## O_ads on Ru(0001) covered with one monolayer of Pt (strain = +2%)
PET-MAD (a learned potential) results
adsorption energy E_ads of O at 1/4 monolayer: -1.61 eV
energy of adsorption of additional oxygen from 1/4 up to 1/2 monolayer coverage: -1.05 eV
E_ads(O) from 1/2 to 1 ML: 0.0369 eV
out-of-plane O vibration frequency at 1/4 monolayer: 407 1/cm

## B for Ge in plane 2 (site 3, with 1 Ge and 3 Si as neighbours) at a contact of amorphous Ti0.33(Si,Ge)0.67 on Si0.5Ge0.5, sample 1
PET-MAD (a learned potential, unrelaxed) results
segregation energy E_seg from the bulk: 0.0694 eV